Simulation summary

## Li3LuAu2Ge2 in P-4m2
r2SCAN results
density: 9.35 g/cm³
cohesive energy: 3.52 eV/atom
states at Fermi level: 0.08 per eV per atom

## orthorhombic TiKCl3 in Pnma, #62
r2SCAN results
density: 2.49 g/cm³
energy above competing phases: -7 meV/atom
cohesive energy: 3.88 eV/atom

## trigonal In2Pd3Tb in P-3m1, #164
PBE results
density: 10.20 g/cm³
energy above competing phases: 17 meV/atom
states at Fermi level: 0.44 per eV per atom

## orthorhombic MgSiN2 in Pna2_1, #33
r2SCAN results
density: 3.15 g/cm³
energy above competing phases: -215 meV/atom
cohesive energy: 5.36 eV/atom
experiment: density = 3140 kg/m³ (ceramic, 300 K)

## tetragonal SnMgSm in P4/nmm, #129
r2SCAN results
density: 6.14 g/cm³
states at Fermi level: 0.589 per eV per atom

## cubic NiCoMn2 in Fm-3m, #225
r2SCAN results
density: 7.89 g/cm³
cohesive energy: 4.21 eV/atom
states at Fermi level: 0.42 per eV per atom

## cubic Ir2HgO4 in Fd-3m, #227
r2SCAN results
density: 11.88 g/cm³
energy above competing phases: 266 meV/atom
cohesive energy: 4.27 eV/atom

## devitrite (Ca3Na2Si6O16)
r2SCAN results
density: 2.74 g/cm³
energy above competing phases: 1 meV/atom
cohesive energy: 6.10 eV/atom

## tetragonal GaInCdTe4 in I-4, #82
r2SCAN results
density: 5.48 g/cm³
energy above competing phases: 4 meV/atom
cohesive energy: 2.69 eV/atom

## monoclinic AgP2 in P2_1/c, #14
r2SCAN results
density: 4.96 g/cm³
energy above competing phases: 0 meV/atom
cohesive energy: 3.26 eV/atom
experiment: density = 5.01 g/cm³

## CdI2-type CoI2
r²SCAN+rVV10 results
density: 5.66 g/cm³
cohesive energy: 2.88 eV/atom
experiment: density = 5.58 g/cm³, cohesive energy = 2.52 eV per atom (heats of formation)

## tetragonal YLiRb2P2 in P-4m2, #115
r2SCAN results
density: 3.17 g/cm³
energy above competing phases: -3 meV/atom
cohesive energy: 3.27 eV/atom

## tetragonal Y5Ba2H12 in I4/mmm, #139
r2SCAN results
density: 4.21 g/cm³
energy above competing phases: 38 meV/atom
cohesive energy: 3.47 eV/atom
states at Fermi level: 0.27 per eV per atom

## rhombohedral AlMg2BiO6 in R3, #146
r2SCAN results
density: 5.94 g/cm³
cohesive energy: 4.96 eV/atom

## monoclinic FeMnF6 in P2/c, #13
r²SCAN+U results
density: 3.71 g/cm³
energy above competing phases: 23 meV/atom

## VBrCl2 in C2/m
r²SCAN+U results
density: 3.25 g/cm³
energy above competing phases: 10 meV/atom

## rhombohedral LuHBr2 in R3m, #160
r²SCAN+rVV10 results
density: 6.68 g/cm³
energy above competing phases: -33 meV/atom
cohesive energy: 4.14 eV/atom

## GdCoSi3 in I4mm
PBE results
density: 6.29 g/cm³
energy above competing phases: -46 meV/atom
cohesive energy: 5.16 eV/atom
states at Fermi level: 0.36 per eV per atom

## CsSmPb in P4/nmm
r2SCAN results
density: 5.80 g/cm³
energy above competing phases: 68 meV/atom

## monoclinic V2O3 in C2/c, #15
r²SCAN+U results
density: 4.91 g/cm³
experiment: V2O3 (corundum, R-3c): density = 4.87 g/cm³ (given as specific gravity)

## monoclinic KSbSe2 in P2/c, #13
PBE results
density: 3.83 g/cm³
energy above competing phases: 7 meV/atom
cohesive energy: 2.91 eV/atom

## Na2SeO4 in Fd-3m
r2SCAN results
density: 3.64 g/cm³
energy above competing phases: 55 meV/atom
cohesive energy: 3.73 eV/atom
experiment: Na2SeO4 (Fddd): density = 3213 kg/m³ (290 K)

## BaGa2SnS6 in P1
r²SCAN+rVV10 results
density: 4.04 g/cm³
energy above competing phases: 24 meV/atom
cohesive energy: 4.14 eV/atom

## KEu2Ta3O10 in P4/mmm
r2SCAN results
density: 7.46 g/cm³
energy above competing phases: 33 meV/atom
cohesive energy: 6.73 eV/atom
states at Fermi level: 0.37 per eV per atom

## tetragonal ThI2F2 in I-42d, #122
r²SCAN+rVV10 results
density: 6.66 g/cm³
energy above competing phases: 89 meV/atom
cohesive energy: 5.04 eV/atom

## rhombohedral Li3BS3 in R3c, #161
r2SCAN results
density: 1.75 g/cm³
cohesive energy: 3.99 eV/atom

## tetragonal FeRa2O3I in P4/nmm, #129
r²SCAN+U results
density: 7.23 g/cm³
energy above competing phases: 49 meV/atom

## LaBiAs in P4/nmm
r2SCAN results
density: 7.53 g/cm³
energy above competing phases: 92 meV/atom
cohesive energy: 4.16 eV/atom
states at Fermi level: 0.36 per eV per atom

## tetragonal Cd3CuRbS4 in I-4m2, #119
r2SCAN results
density: 4.51 g/cm³
energy above competing phases: 190 meV/atom
cohesive energy: 2.84 eV/atom

## trigonal Mg2CaAs2 in P-3m1, #164
r²SCAN+rVV10 results
density: 3.43 g/cm³
energy above competing phases: -112 meV/atom
cohesive energy: 3.53 eV/atom
experiment: density = 3.4 g/cm³ (Al2CaSi2 type, X-ray density)

## monoclinic GdRb3F6 in P2_1/c, #14
r2SCAN results
density: 4.13 g/cm³
cohesive energy: 4.67 eV/atom

## MnO(OH) in Pnma
r²SCAN+U results
density: 4.12 g/cm³
energy above competing phases: -20 meV/atom
experiment: density = 4140 kg/m³ (groutite, α)